r²SCAN+rVV10 run on short-circuited W(110)/Pca2_1-Hf0.5Zr0.5O2(001)/W(110) heterostructure, 8 cation planes thick, ordered alloy, bcc W strained to fit the film, abrupt single-domain model, polarization counted from cubic fluorite, with V in place of all the outermost cations and 1/2 O added for each outermost cation at its top interface, polarized toward the top interface, planes counted from the interface that the polarization points away from (remark: not checked against measurements) finished: average cation Bader charge in cation layer 1 = 2.46 e, average cation Bader charge in cation layer 2 = 2.67 e, average cation Bader charge in cation layer 3 = 2.67 e, average cation Bader charge in cation layer 4 = 2.67 e, average cation Bader charge in cation layer 5 = 2.67 e, average cation Bader charge in cation layer 6 = 2.67 e
r²SCAN+rVV10 run on short-circuited Mo(110)/Pca2_1-Hf0.5Zr0.5O2(001)/Mo(110) heterostructure, 8 cation planes thick, ordered alloy, bcc Mo strained to fit the film, abrupt single-domain model, polarization counted from cubic fluorite, with Mo in place of all the outermost cations and 1 O added for each outermost cation at its top interface, polarized away from the top interface, planes counted from the interface that the polarization points away from (remark: not checked against measurements; the film became distorted at an interface) finished: average cation Bader charge in cation layer 1 = 2.09 e, average cation Bader charge in cation layer 2 = 2.67 e, average cation Bader charge in cation layer 3 = 2.67 e, average cation Bader charge in cation layer 4 = 2.67 e, average cation Bader charge in cation layer 5 = 2.67 e, average cation Bader charge in cation layer 6 = 2.67 e
r²SCAN+rVV10 run on short-circuited ZrB2(0001)/Ga0.67Sc0.33N(0001)/ZrB2(0001) capacitor with a wurtzite film and Zr-terminated electrodes, 8 cation planes thick, ordered alloy with zigzag chains of the rarer cation, AlB2-type ZrB2 strained to fit the film, single domain, planes counted from the interface that the polarization points away from (remark: not checked against measurements; an interface reacted) finished: average cation Bader charge in cation layer 1 = 1.58 e, average cation Bader charge in cation layer 2 = 1.68 e, average cation Bader charge in cation layer 3 = 1.69 e, average cation Bader charge in cation layer 4 = 1.70 e, average cation Bader charge in cation layer 5 = 1.69 e, average cation Bader charge in cation layer 6 = 1.69 e
r²SCAN+rVV10 run on short-circuited Au(111)/wurtzite Ga0.67Sc0.33N(0001)/Au(111) capacitor, 8-cation-plane alloy film, zigzag-chain minority-cation order, Au (fcc) strained to match, abrupt contacts, single-domain state, planes indexed from the contact P points away from (remark: not checked against measurements) finished: average cation Bader charge in cation layer 1 = 1.70 e, average cation Bader charge in cation layer 2 = 1.70 e, average cation Bader charge in cation layer 3 = 1.70 e, average cation Bader charge in cation layer 4 = 1.70 e, average cation Bader charge in cation layer 5 = 1.70 e, average cation Bader charge in cation layer 6 = 1.70 e
r²SCAN+rVV10 run on polar o-phase (Pca21) Hf0.5Zr0.5O2 (111) layer between two grounded Pt (111) contacts, 6 cation planes thick, ordered alloy, fcc Pt strained to fit the film, abrupt single-domain model, polarization counted from cubic fluorite, with Si in place of all the outermost cations at its top interface, polarized toward the top interface, planes counted from the interface that the polarization points away from (remark: not checked against measurements; an electrode reconstructed) finished: average cation Bader charge in cation layer 1 = 2.62 e, average cation Bader charge in cation layer 2 = 2.67 e, average cation Bader charge in cation layer 3 = 2.67 e, average cation Bader charge in cation layer 4 = 2.67 e, average cation Bader charge in cation layer 5 = 2.66 e, average cation Bader charge in cation layer 6 = 3.08 e
r²SCAN+rVV10 run on short-circuited Co(0001)/Pca2_1-HfO2(111)/Co(0001) heterostructure, 6 cation planes thick, hcp Co strained to fit the film, abrupt single-domain model, polarization counted from cubic fluorite, planes counted from the interface that the polarization points away from (remark: not checked against measurements; an electrode reconstructed) finished: average cation Bader charge in cation layer 1 = 2.57 e, average cation Bader charge in cation layer 2 = 2.66 e, average cation Bader charge in cation layer 3 = 2.66 e, average cation Bader charge in cation layer 4 = 2.66 e, average cation Bader charge in cation layer 5 = 2.66 e, average cation Bader charge in cation layer 6 = 2.52 e
r²SCAN+rVV10 run on a shorted capacitor of wurtzite Al0.67Sc0.33N (0001) between Ti-ended TiN(111) electrodes, 8 cation planes thick, ordered alloy with zigzag chains of the rarer cation, rock-salt TiN strained to fit the film, abrupt single-domain model, with Pt in place of the metal of the electrode's first plane at its top interface, polarized away from the top interface, planes counted from the interface that the polarization points away from (remark: not checked against measurements; the electrode is strained by up to 5.6%; an electrode reconstructed) finished: average cation Bader charge in cation layer 1 = 2.22 e, average cation Bader charge in cation layer 2 = 2.23 e, average cation Bader charge in cation layer 3 = 2.23 e, average cation Bader charge in cation layer 4 = 2.23 e, average cation Bader charge in cation layer 5 = 2.23 e, average cation Bader charge in cation layer 6 = 2.23 e
r²SCAN+rVV10 run on short-circuited V(110)/wurtzite Al0.75Sc0.25N(0001)/V(110) capacitor, 8 cation planes thick, ordered alloy with zigzag chains of the rarer cation, bcc V strained to fit the film, single domain, planes counted from the interface that the polarization points away from (remark: not checked against measurements; the electrode is strained by up to 5.3%; an interface reacted) finished: average cation Bader charge in cation layer 1 = 1.74 e, average cation Bader charge in cation layer 2 = 2.26 e, average cation Bader charge in cation layer 3 = 2.26 e, average cation Bader charge in cation layer 4 = 2.26 e, average cation Bader charge in cation layer 5 = 2.27 e, average cation Bader charge in cation layer 6 = 2.26 e
r²SCAN+rVV10 run on short-circuited TiN(111)/ZrO2(001)/TiN(111) capacitor with a polar Pca2_1 film and Ti-terminated electrodes, 8 cation planes thick, rock-salt TiN strained to fit the film, abrupt single-domain model, polarization counted from cubic fluorite, with 1 O removed for each outermost cation at its top interface, polarized toward the top interface, planes counted from the interface that the polarization points away from (remark: not checked against measurements; the film became distorted at an interface) finished: average cation Bader charge in cation layer 1 = 2.20 e, average cation Bader charge in cation layer 2 = 2.67 e, average cation Bader charge in cation layer 3 = 2.68 e, average cation Bader charge in cation layer 4 = 2.68 e, average cation Bader charge in cation layer 5 = 2.68 e, average cation Bader charge in cation layer 6 = 2.66 e
r²SCAN+rVV10 run on short-circuited W(110)/Pca2_1-HfO2(001)/W(110) heterostructure, 8 cation planes thick, bcc W strained to fit the film, abrupt single-domain model, polarization counted from cubic fluorite, with 1/2 O added for each outermost cation at its top interface, polarized away from the top interface, planes counted from the interface that the polarization points away from (remark: not checked against measurements) finished: average cation Bader charge in cation layer 1 = 2.58 e, average cation Bader charge in cation layer 2 = 2.66 e, average cation Bader charge in cation layer 3 = 2.66 e, average cation Bader charge in cation layer 4 = 2.66 e, average cation Bader charge in cation layer 5 = 2.66 e, average cation Bader charge in cation layer 6 = 2.66 e
r²SCAN+rVV10 run on a shorted capacitor of tetragonal (P4mm) BaTiO3 (001) between O-ended IrO2(110) electrodes, 11 cation planes thick, ending in TiO2, rutile IrO2 strained to fit the film, abrupt single-domain model, polarity named as it started, planes counted from the interface that the polarization points away from (remark: not checked against measurements; the film didn't stay uniform, so its phase and any polarization are only the starting ones) finished: average cation Bader charge in cation layer 1 = 2.24 e, average cation Bader charge in cation layer 2 = 1.56 e, average cation Bader charge in cation layer 3 = 2.27 e, average cation Bader charge in cation layer 4 = 1.56 e, average cation Bader charge in cation layer 5 = 2.29 e, average cation Bader charge in cation layer 6 = 1.56 e
r²SCAN+rVV10 run on short-circuited Rh(111)/wurtzite Ga0.67Sc0.33N(0001)/Rh(111) capacitor, 8-cation-plane alloy film, zigzag-chain minority-cation order, Rh (fcc) strained to match, abrupt contacts, single-domain state, planes indexed from the contact P points away from (remark: not checked against measurements) finished: average cation Bader charge in cation layer 1 = 1.67 e, average cation Bader charge in cation layer 2 = 1.70 e, average cation Bader charge in cation layer 3 = 1.70 e, average cation Bader charge in cation layer 4 = 1.70 e, average cation Bader charge in cation layer 5 = 1.70 e, average cation Bader charge in cation layer 6 = 1.70 e
r²SCAN+rVV10 run on short-circuited Ir(111)/wurtzite Al0.67Sc0.33N(0001)/Ir(111) capacitor, 8 cation planes thick, ordered alloy with zigzag chains of the rarer cation, fcc Ir strained to fit the film, abrupt single-domain model, polarized from bottom to top, with one N vacancy in the outermost layer at the top interface, one per 55 Å², neutral cell, planes counted from the interface that the polarization points away from (remark: not checked against measurements) finished: average cation Bader charge in cation layer 1 = 2.22 e, average cation Bader charge in cation layer 2 = 2.23 e, average cation Bader charge in cation layer 3 = 2.23 e, average cation Bader charge in cation layer 4 = 2.23 e, average cation Bader charge in cation layer 5 = 2.23 e, average cation Bader charge in cation layer 6 = 2.22 e